DFT results

Q: What does r²SCAN give for a-(In2O3)0.83(Al2O3)0.057(SiO2)0.113 (remark: a learned potential made the glass)?
A: The static k value is 14.4.

Q: What does r²SCAN give for amorphous Hf44Zr38Y18 oxide (remark: a learned potential made the glass)?
A: The static k value is 21.3.

Task: estimate the r²SCAN result for a-(ZnO)0.642(Ga2O3)0.235(SiO2)0.123 (remark: a learned potential made the glass).
Answer: static k value 10.7

Task: estimate the r²SCAN result for a-Hf0.61Al0.39O1.225N0.387 (remark: a learned potential made the glass).
Answer: static k value 16.6

Task: estimate the r²SCAN result for a-Si56H31N13 (mass density 2.014 g cm⁻³) (remark: a learned potential made the glass).
Answer: static k value 9.96

Task: estimate the r²SCAN result for a-Ge47As14Sb8Te31 (at.%) (remark: a learned potential made the glass).
Answer: static k value 29.0

Q: What does r²SCAN give for a-As23Sb19Se58 (at.%) (remark: a learned potential made the glass)?
A: The static k value is 18.4.

Q: What does r²SCAN give for a-(SiO2)0.974(B2O3)0.026 (remark: a learned potential made the glass)?
A: The static k value is 3.76.

Q: What does r²SCAN give for a-(B2O3)0.42(Al2O3)0.261(SiO2)0.319 (remark: a learned potential made the glass)?
A: The static k value is 4.75.

Task: estimate the r²SCAN result for amorphous Al73Si16Ti11 oxide (remark: a learned potential made the glass).
Answer: static k value 8.61

Q: What does r²SCAN give for a-Si0.72Y0.28O0.709N0.768 (remark: a learned potential made the glass)?
A: The static k value is 11.3.

Q: What does r²SCAN give for a-Zr0.42Hf0.31La0.27O0.932N0.622 (remark: a learned potential made the glass)?
A: The static k value is 24.6.

Task: estimate the r²SCAN result for a-(Al2O3)0.639(HfO2)0.197(SrO)0.164 (remark: a learned potential made the glass).
Answer: static k value 9.33

Task: estimate the r²SCAN result for amorphous Ga50Hf31Al19 oxide (remark: a learned potential made the glass).
Answer: static k value 12.9

Q: What does r²SCAN give for a-Ge29Si12S59 (at.%) (remark: a learned potential made the glass)?
A: The static k value is 10.6.

Q: What does r²SCAN give for a-Ge47Se21S32 (at.%) (remark: a learned potential made the glass)?
A: The static k value is 17.0.

Q: What does r²SCAN give for a-(SiO2)0.907(Li2O)0.093 (remark: a learned potential made the glass)?
A: The static k value is 4.61.

Task: estimate the r²SCAN result for a-Si36N28C20H16 (mass density 2.019 g cm⁻³) (remark: a learned potential made the glass).
Answer: static k value 6.25

Q: What does r²SCAN give for a-(SnO2)0.524(In2O3)0.22(GeO2)0.256 (remark: a learned potential made the glass)?
A: The static k value is 15.0.

Q: What does r²SCAN give for a-Hf0.62La0.22Zr0.16O1.594N0.197 (remark: a learned potential made the glass)?
A: The static k value is 23.3.

Q: What does r²SCAN give for amorphous Zr47Al31Hf11Y11 oxynitride with 12% N (remark: a learned potential made the glass)?
A: The static k value is 19.4.

Task: estimate the r²SCAN result for a-(TiO2)0.52(ZrO2)0.25(HfO2)0.23 (remark: a learned potential made the glass).
Answer: static k value 25.7

Q: What does r²SCAN give for amorphous As31Ge25Se44 (remark: a learned potential made the glass)?
A: The static k value is 12.1.

Task: estimate the r²SCAN result for a-(SiO2)0.742(Al2O3)0.157(K2O)0.101 (remark: a learned potential made the glass).
Answer: static k value 5.58

Q: What does r²SCAN give for a-(HfO2)0.889(Y2O3)0.111 (remark: a learned potential made the glass)?
A: The static k value is 18.5.

Task: estimate the r²SCAN result for a-Al0.8Si0.2O0.903N0.465 (remark: a learned potential made the glass).
Answer: static k value 8.54

Task: estimate the r²SCAN result for a-(Al2O3)0.418(SiO2)0.312(ZrO2)0.27 (remark: a learned potential made the glass).
Answer: static k value 8.89

Task: estimate the r²SCAN result for amorphous Hf72Mg23Sc5 oxide (remark: a learned potential made the glass).
Answer: static k value 18.0

Q: What does r²SCAN give for a-(ZrO2)0.656(SiO2)0.302(Y2O3)0.042 (remark: a learned potential made the glass)?
A: The static k value is 14.6.

Task: estimate the r²SCAN result for a-(SnO2)0.772(Ga2O3)0.087(ZnO)0.141 (remark: a learned potential made the glass).
Answer: static k value 15.1

Task: estimate the r²SCAN result for a-(SiO2)0.54(B2O3)0.255(Al2O3)0.204 (remark: a learned potential made the glass).
Answer: static k value 4.37

Q: What does r²SCAN give for a-(ZrO2)0.403(Al2O3)0.188(HfO2)0.299(Ta2O5)0.11 (remark: a learned potential made the glass)?
A: The static k value is 17.3.